Computed values

With DFT-r2SCAN, we obtain for an O atom (bonded to 1 In, 1 Ga and 2 Zn; 3.96 Å from the defect) at an O vacancy holding two H (charge +2; as one H on metal and a hydroxyl; the missing O was bonded to 3 In and 1 Zn; nearest metals In at 2.0 Å, Zn at 2.3 Å, In at 2.4 Å, In at 2.8 Å and Zn at 2.8 Å) in amorphous In-Ga-Zn oxide (In:Ga:Zn = 2:1:3) (remark: such values missed their lab check; a learned potential made the glass) an electric quadrupole coupling constant C_Q of the O-17 nucleus of 1.05 MHz and a quadrupole asymmetry parameter η of 0.85.

With HSE06 on r²SCAN geometries, we obtain for an O atom (bonded to 3 In and 1 Ga; 3.11 Å from the defect) at an O vacancy (charge +2; the missing O was bonded to 2 In and 1 Ga; nearest metals Ga at 2.0 Å, In at 2.3 Å, In at 2.6 Å, Ga at 2.9 Å and Ga at 3.7 Å) in a-In-Ga-O (cation ratio In:Ga = 2:1) (remark: such values missed their lab check; a learned potential made the glass; the sign means little, as η is near 1) an electric quadrupole coupling constant C_Q of the O-17 nucleus of -3.33 MHz.

With LAK on r²SCAN geometries, we obtain for an O atom (bonded to 2 In and 1 Ga at 1.83 to 2.09 Å) in amorphous oxide with a metal composition of In:Ga:Zn = 3:1:1 (defect-free, quenched sample 7) (remark: such values missed their lab check; a learned potential made the glass) an electric quadrupole coupling constant C_Q of the O-17 nucleus of 5.00 MHz.

Calculations on an O atom (bonded to 2 In and 2 Zn; 3.93 Å from the defect) at an O vacancy with one H 2.0 Å away (charge -1; as H on metal; the missing O was bonded to 3 In and 1 Zn; the metals nearest to the vacant site are Zn at 1.5 Å, In at 2.0 Å, In at 2.3 Å, In at 2.8 Å and In at 3.0 Å) in a-In-Zn-O (cation ratio In:Zn = 1:1) with LAK on r²SCAN geometries (remark: such values missed their lab check; a learned potential made the glass; it may ionize in a larger cell; metals trap two of the electrons, and in HSE06 such forms are almost never as stable as charge +1) yield an electric quadrupole coupling constant C_Q of the O-17 nucleus of 2.55 MHz.